Calculations on La<sub>6</sub>PSe<sub>2</sub>S<sub>3</sub> (C2/m) with r²SCAN+rVV10 yield a band centre from the Fermi level (filled shells, Se 4p) of -4.32 eV, an electrons per atom (filled shells, S 3p) of 4.5 and a band centre from the Fermi level (filled shells, S 3p) of -4.66 eV. Calculations on Cs<sub>3</sub>Sn<sub>4</sub>Cl<sub>12</sub> (Im-3m) with r²SCAN+rVV10 yield a band centre from the Fermi level (filled shells, Cl 3p) of -3.37 eV. With r²SCAN, we obtain for IrInSb (F-43m) a band centre from the Fermi level (filled shells, Sb 5s) of -9.87 eV, an electrons per atom (filled shells, Sb 5p) of 3.1 and a band centre from the Fermi level (filled shells, Sb 5p) of -4.08 eV. Calculations on CsAg<sub>2</sub>ZrCl<sub>8</sub> (P-1) with r²SCAN+rVV10 yield a band centre from the Fermi level (filled shells, Cl 3p) of -2.35 eV. Calculations on Y<sub>6</sub>SbTe<sub>2</sub>Se<sub>3</sub> (C2/m) with r²SCAN+rVV10 yield a band centre from the Fermi level (filled shells, Te 5s) of -12.70 eV, an electrons per atom (filled shells, Te 5p) of 4.6, a band centre from the Fermi level (filled shells, Te 5p) of -4.31 eV, an electrons per atom (filled shells, Se 4p) of 4.6 and a band centre from the Fermi level (filled shells, Se 4p) of -5.32 eV. Calculations on Cs<sub>2</sub>CaInSb<sub>2</sub> (Ibam) with r²SCAN+rVV10 yield a band centre from the Fermi level (filled shells, Sb 5s) of -9.29 eV, an electrons per atom (filled shells, Sb 5p) of 4.3 and a band centre from the Fermi level (filled shells, Sb 5p) of -2.31 eV. Calculations on Na3SrEu2Sb3 (Amm2) with r²SCAN+rVV10 yield a band centre from the Fermi level (filled shells, Sb 5p) of -2.25 eV. With r²SCAN+rVV10, we obtain for SnBi<sub>2</sub>Te (P4/nmm) a band centre from the Fermi level (filled shells, Bi 6p) of -2.69 eV, an electrons per atom (filled shells, Te 5s) of 1.8, a band centre from the Fermi level (filled shells, Te 5s) of -11.43 eV, an electrons per atom (filled shells, Te 5p) of 4.3 and a band centre from the Fermi level (filled shells, Te 5p) of -2.92 eV. With r²SCAN+rVV10, we obtain for La<sub>4</sub>Sb<sub>2</sub>PTe (P2/m) a band centre from the Fermi level (filled shells, Sb 5p) of -2.14 eV, an electrons per atom (filled shells, P 3p) of 3.9, a band centre from the Fermi level (filled shells, P 3p) of -2.46 eV, an electrons per atom (filled shells, Te 5s) of 1.6, a band centre from the Fermi level (filled shells, Te 5s) of -11.99 eV and an electrons per atom (filled shells, Te 5p) of 4.4. With r²SCAN+rVV10, we obtain for Rb<sub>2</sub>CdUTe<sub>4</sub> (P2/m) a band centre from the Fermi level (filled shells, U 5f) of -1.15 eV, an electrons per atom (filled shells, Te 5s) of 1.8, a band centre from the Fermi level (filled shells, Te 5s) of -10.82 eV, an electrons per atom (filled shells, Te 5p) of 4.8 and a band centre from the Fermi level (filled shells, Te 5p) of -2.31 eV. Calculations on MnInSn<sub>2</sub>Se<sub>4</sub> (P2/m) with r²SCAN+rVV10 yield a band centre from the Fermi level (filled shells, Sn 5s) of -6.52 eV, an electrons per atom (filled shells, Sn 5p) of 1.7, an electrons per atom (filled shells, Se 4p) of 4.6 and a band centre from the Fermi level (filled shells, Se 4p) of -3.85 eV. With r²SCAN+rVV10, we obtain for rock-salt lanthanum monoantimonide (Fm-3m) a band centre from the Fermi level (filled shells, Sb 5p) of -1.62 eV. With r²SCAN, we obtain for Sr<sub>2</sub>AuNpS<sub>5</sub> (Cmc2<sub>1</sub>) a band centre from the Fermi level (filled shells, S 3p) of -2.29 eV. With r²SCAN+rVV10, we obtain for CrTeSe<sub>4</sub> (C2/m) a band centre from the Fermi level (filled shells, Se 4p) of -2.82 eV. With r²SCAN, we obtain for ThCr2Si2-type LaCo2P2 (I4/mmm) a band centre from the Fermi level (filled shells, P 3p) of -4.46 eV. Calculations on Y6SbAs3P2 (C2/m) with r²SCAN yield a band centre from the Fermi level (filled shells, As 4s) of -10.39 eV, an electrons per atom (filled shells, As 4p) of 4.0, a band centre from the Fermi level (filled shells, As 4p) of -2.28 eV, an electrons per atom (filled shells, P 3p) of 4.0 and a band centre from the Fermi level (filled shells, P 3p) of -2.37 eV. With r²SCAN+rVV10, we obtain for Cu2GeTe3 (Imm2) a band centre from the Fermi level (filled shells, Te 5s) of -11.95 eV, an electrons per atom (filled shells, Te 5p) of 4.4 and a band centre from the Fermi level (filled shells, Te 5p) of -3.56 eV. Calculations on U<sub>3</sub>NbSb<sub>5</sub> (P6<sub>3</sub>/mcm) with r²SCAN+rVV10 yield a band centre from the Fermi level (filled shells, Sb 5s) of -9.77 eV, an electrons per atom (filled shells, Sb 5p) of 3.3 and a band centre from the Fermi level (filled shells, Sb 5p) of -3.15 eV. With r²SCAN+rVV10, we obtain for AcPdSb (P6<sub>3</sub>/mmc) a band centre from the Fermi level (filled shells, Sb 5s) of -10.01 eV, an electrons per atom (filled shells, Sb 5p) of 3.6 and a band centre from the Fermi level (filled shells, Sb 5p) of -3.19 eV. Calculations on Y5BiTe4 (Immm) with r²SCAN+rVV10 yield a band centre from the Fermi level (filled shells, Te 5s) of -12.99 eV, an electrons per atom (filled shells, Te 5p) of 4.5 and a band centre from the Fermi level (filled shells, Te 5p) of -4.69 eV. Calculations on Cu<sub>2</sub>GeTe<sub>2</sub>Se (Imm2) with r²SCAN+rVV10 yield a band centre from the Fermi level (filled shells, Te 5s) of -11.81 eV, an electrons per atom (filled shells, Te 5p) of 4.5, a band centre from the Fermi level (filled shells, Te 5p) of -3.34 eV, an electrons per atom (filled shells, Se 4p) of 4.5 and a band centre from the Fermi level (filled shells, Se 4p) of -4.17 eV. With r²SCAN+rVV10, we obtain for Ca2GaGeAs (P21/m) a band centre from the Fermi level (filled shells, Ge 4p) of -2.06 eV, an electrons per atom (filled shells, As 4s) of 1.7, a band centre from the Fermi level (filled shells, As 4s) of -10.71 eV, an electrons per atom (filled shells, As 4p) of 4.6 and a band centre from the Fermi level (filled shells, As 4p) of -2.35 eV. Calculations on K<sub>3</sub>PaTi<sub>2</sub>Te<sub>6</sub> (C2/m) with r²SCAN+rVV10 yield a band centre from the Fermi level (filled shells, Ti 3d) of -1.60 eV, an electrons per atom (filled shells, Te 5s) of 1.7, a band centre from the Fermi level (filled shells, Te 5s) of -11.39 eV, an electrons per atom (filled shells, Te 5p) of 4.7 and a band centre from the Fermi level (filled shells, Te 5p) of -3.02 eV. With r²SCAN+rVV10, we obtain for Mg<sub>2</sub>InSb<sub>2</sub> (P-3m1) a band centre from the Fermi level (filled shells, Sb 5p) of -2.36 eV. With r²SCAN, we obtain for La2MnC2 (C2/m) a band centre from the Fermi level (filled shells, C 2p) of -2.65 eV. With r²SCAN, we obtain for rhombohedral Cr6US8 (R-3, #148) a band centre from the Fermi level (filled shells, S 3p) of -4.23 eV. With r²SCAN+rVV10, we obtain for Ag2SbSeS2 (Cmc21) a band centre from the Fermi level (filled shells, Se 4p) of -3.03 eV, an electrons per atom (filled shells, S 3p) of 4.8 and a band centre from the Fermi level (filled shells, S 3p) of -3.30 eV. With r²SCAN+rVV10, we obtain for La<sub>6</sub>SiP<sub>2</sub>Te<sub>3</sub> (C2/m) a band centre from the Fermi level (filled shells, P 3p) of -2.55 eV, an electrons per atom (filled shells, Te 5s) of 1.6, a band centre from the Fermi level (filled shells, Te 5s) of -11.73 eV, an electrons per atom (filled shells, Te 5p) of 4.4 and a band centre from the Fermi level (filled shells, Te 5p) of -3.45 eV. Calculations on Am<sub>4</sub>Se<sub>7</sub>S (P1) with r²SCAN yield a band centre from the Fermi level (filled shells, S 3p) of -2.75 eV. With r²SCAN+rVV10, we obtain for La6MgTe8 (Fm-3m) a band centre from the Fermi level (filled shells, Te 5p) of -3.56 eV. With r²SCAN, we obtain for Bi2CuSnS5 (Cmc21) a band centre from the Fermi level (filled shells, Sn 5s) of -6.55 eV, an electrons per atom (filled shells, Sn 5p) of 1.8, an electrons per atom (filled shells, S 3p) of 4.7 and a band centre from the Fermi level (filled shells, S 3p) of -3.59 eV. Calculations on La<sub>3</sub>TeS<sub>2</sub> (P-3m1) with r²SCAN+rVV10 yield a band centre from the Fermi level (filled shells, Te 5p) of -3.76 eV, an electrons per atom (filled shells, S 3p) of 4.5 and a band centre from the Fermi level (filled shells, S 3p) of -4.69 eV.